With r2SCAN, we obtain for cleavage on the (10-10) plane of GaP in P63mc (wurtzite structure, cut between atomic planes 2.22 Å apart, with Ga and P outermost on both sides) a broken-bond density of 8.2 per nm² and a longitudinal modulus along the plane normal of 170 GPa. Calculations on mode I cleavage on (110) in cubic SrO in Fm-3m, cubic (both surfaces Sr–O terminated, initial interplanar distance 1.82 Å at the cleavage plane) with r2SCAN yield a broken-bond density of 21.3 per nm² and a longitudinal modulus along the plane normal of 171 GPa.